{"compound": "cubic Mn-Zn-Ga compound Mn2ZnGa", "space_group": "Fm-3m", "system": "(110) surface plane, 6.2 Å film", "method": "r²SCAN+rVV10", "E_vac − E_F [eV]": 4.56}
{"compound": "rhombohedral ZrTiPt2Si2 (zirconium titanium platinum silicide)", "space_group": "R3m", "method": "DFT (PBEsol)", "wavenumber of the lowest-lying optical phonon at the Brillouin zone centre (negative if imaginary) [cm^-1]": 87.46}
{"compound": "hexagonal La-Pt-Ni-Sn compound La3Pt2NiSn3", "space_group": "P-62m", "system": "(10-10) surface plane, 13.1 Å film", "method": "HSEsol", "electronic density of states near the Fermi level (within about 0.2 eV) [states/eV per atom]": 0.407}
{"compound": "trigonal MgCd7O8 (magnesium cadmium oxide)", "space_group": "P3m1", "system": "zinc substituting for cadmium (Zn_Cd) (site 2 of 3), 1 in 21", "method": "DFT (r2SCAN)", "a-axis lattice constant [Å]": 7.141, "c lattice constant [Å]": 5.611, "doped-site bond distance d_avg, averaged over the 4 nearest neighbours [Å]": 1.999, "relative change in volume per atom [%]": -1.265}
{"compound": "Co2WGe2", "space_group": "Fmmm", "method": "PBEsol+DMFT", "calculated band gap [eV]": 0.00}
{"compound": "LaCuO3", "space_group": "R-3c", "system": "Ag substituting for Cu, 1 in 8", "method": "OFR2", "remark": "doubtful: it includes the strain energy of another functional's geometry", "energy of substitution [eV]": 1.87}
{"compound": "Sn2Si5C6Ge", "space_group": "R3m", "method": "PET-MAD-S 1.6 (machine-learned potential)", "K_0 [GPa]": 165}
{"compound": "orthorhombic In2 S1 Te1", "space_group": "Ima2", "method": "DFT (LDA)", "heat of formation [eV per atom]": -0.35}
{"compound": "tetragonal Pd-Au-Bi compound Pd5Au4Bi", "space_group": "P4/mmm", "method": "SevenNet-l3i5 (machine-learned potential)", "remark": "without LO-TO splitting", "highest-frequency Γ mode without LO–TO splitting [cm^-1]": 150}
{"compound": "PbGeSi7C", "space_group": "Pm", "method": "hybrid DFT (HSE06)", "remark": "doubtful: it includes the strain energy of another functional's geometry", "mixing enthalpy with respect to R3m Ge2Si7C and R3m Pb2Si7C [meV atom⁻¹]": -3.414}
{"compound": "monoclinic Y7Ga3N2 (yttrium gallium nitride)", "space_group": "P2/m", "system": "mercury substituting for gallium (Hg_Ga) (12-fold site), 1 in 6", "method": "MS-B86bl", "electronic density of states near the Fermi level (within about 0.4 eV) [states/eV per atom]": 0.451}
{"compound": "Sc2Ge2Te5", "space_group": "R3m", "system": "neutral Ge interstitial, 36-atom cell, from the pure elements", "method": "DFT (LDA)", "remark": "doubtful: it includes the strain energy of another functional's geometry", "formation enthalpy [eV]": 0.79}